1. amorphous Si3N4 with 4.3 NH2 and 4.3 NH per nm², reaction N-H* + HfCp(NMe2)3 → N-Hf(NMe2)3* + CpH (HfCp(NMe2)3 = (cyclopentadienyl)tris(dimethylamido)hafnium), 1.16 nm² cell: r²SCAN+rVV10 (remark: its edge-sharing tetrahedra may be unusually reactive; one patch of a glass that a learned potential made; the slab has a lower form) product-state length of the newly formed Hf–N bond 2.13 Å